formula, symmetry, theory, result
HfO5Zn3, "Pbcm, No. 57", r²SCAN, volumetric mass density 6.96 g/cc; decomposition energy ΔEd (compound minus competing phases) 143 meV per atom; atomisation energy per atom 4.99 eV/atom
W19MoSi4, Pmmm, r²SCAN, volumetric mass density 16.71 g/cc; decomposition energy ΔEd (compound minus competing phases) 146 meV per atom; atomisation energy per atom 7.27 eV/atom; DOS at EF 0.48 per eV per atom
magnesium cyanamide (MgCN2), "R-3m, No. 166", r²SCAN, volumetric mass density 2.46 g/cc; decomposition energy ΔEd (compound minus competing phases) -317 meV per atom; atomisation energy per atom 5.48 eV/atom
nickel germanide (NiGe), "P213, No. 198", r²SCAN, volumetric mass density 8.56 g/cc; atomisation energy per atom 4.35 eV/atom; DOS at EF 0.244 per eV per atom
GeS5Sc2, "P63/mmc, No. 194", r²SCAN+rVV10, volumetric mass density 3.00 g/cc; decomposition energy ΔEd (compound minus competing phases) 150 meV per atom; atomisation energy per atom 4.87 eV/atom
AsCu7F4O8, "Fdd2, No. 43", r²SCAN, volumetric mass density 5.64 g/cc; decomposition energy ΔEd (compound minus competing phases) 54 meV per atom; atomisation energy per atom 3.94 eV/atom
Cu2GeO5Pd, "P2/m, No. 10", r²SCAN, volumetric mass density 6.70 g/cc; decomposition energy ΔEd (compound minus competing phases) 33 meV per atom; atomisation energy per atom 4.39 eV/atom; DOS at EF 0.24 per eV per atom
Nb2V5Cu3, Pmm2, r²SCAN, volumetric mass density 7.55 g/cc; decomposition energy ΔEd (compound minus competing phases) 36 meV per atom; atomisation energy per atom 4.79 eV/atom; DOS at EF 1.05 per eV per atom